Calculated properties

A neutral Cu vacancy in AuCu (space group Pmma) (32-atom cell, Cu-rich) was studied in r2SCAN+rVV10 (remark: doubtful: it includes the strain energy of another functional's geometry), where its formation energy equals 0.72 eV.

Within SevenNet-l3i5 (machine-learned potential), a neutral Co-on-Sc antisite in Sc2Co6B (space group Fm-3m) (36-atom cell, from the pure elements) is found to have a formation energy of 1.50 eV.

The neutral Pt vacancy in Pt3Fe (space group P6_3/mmc, #194) (24-atom simulation cell, Pt-rich chemical potentials) was studied in r²SCAN, where its formation energy equals 1.38 eV.

Within SevenNet-l3i5 (machine-learned potential), a neutral Ru-on-P antisite in YbRu2P2 (space group I4/mmm) (25-atom cell, from the pure elements) is found to have a formation energy of 2.84 eV.

Within rev-vdW-DF2, the neutral Te vacancy (site 1 of 5) in Sn2Ge5Se2Te5 (space group Cm, #8) (vs. pure elements, 42 atoms/cell) (remark: doubtful: it includes the strain energy of another functional's geometry) is found to have a formation energy of 2.56 eV.

Within SevenNet-0 (machine-learned potential), the neutral C vacancy (site 3 of 3) in NbTa2C3 (space group P-3m1, #164) (vs. pure elements, 48 atoms/cell) is found to have a formation energy of 0.48 eV.

Within HSE06, the neutral Se vacancy (next to 1 Pt and 2 Sn) in a sheet of Pt2Sn2TiSe10 (vs. pure elements, 30 atoms/cell) (remark: doubtful: it includes the strain energy of another functional's geometry) is found to have a formation energy of 1.95 eV.

Within r²SCAN, the neutral Nb vacancy (site 2 of 3) in Nb5Ge (space group Cmmm, #65) (24-atom simulation cell, Ge-rich chemical potentials) is found to have a formation energy of 2.80 eV.

Within PBEsol, a neutral Ag-on-Au antisite (next to 6 Ag and 7 Au) in PtAu8Ag6 (space group R-3) (30-atom cell, from the pure elements) is found to have a formation energy of 0.03 eV.

Within BEEF-vdW, the neutral H interstitial in MoNbV2Te8 (space group Pmm2, #25) (vs. pure elements, 24 atoms/cell) (remark: doubtful: it includes the strain energy of another functional's geometry) is found to have a formation energy of -0.21 eV.

Within HSE06, neutral Se on the S site in HgAg2GeS2Se2 (space group C2, #5) (vs. pure elements, 32 atoms/cell) is found to have a formation energy of 0.06 eV.

The neutral Al vacancy (next to 2 As and 2 Sb) in Al2In3AsSb4 (space group Imm2, #44) (vs. pure elements, 30 atoms/cell) was studied in r²SCAN, where its formation energy equals 3.19 eV.

Within MACE-MPA-0 (machine-learned potential), a neutral native Si interstitial in Ni2ScSi (space group P6_3/mmc, #194) (vs. pure elements, 32 atoms/cell) is found to have a formation energy of -0.29 eV.

A neutral Ti interstitial in HfTi4Se8Te2 (space group P-3m1) (45-atom cell, from the pure elements) was studied in rVV10 (remark: doubtful), where its formation energy equals -0.80 eV.

The neutral Al vacancy in Al2Mn2LaC (space group P4/mmm, #123) (vs. pure elements, 24 atoms/cell) was studied in PBEsol, where its formation energy equals 2.15 eV.

The neutral Li interstitial in GaIn5N4As2 (space group Cm, #8) (vs. pure elements, 24 atoms/cell) was studied in PBEsol (remark: doubtful: it relaxed to a cell whose proportions differ from the given one's by over 8%), where its formation energy equals -0.09 eV.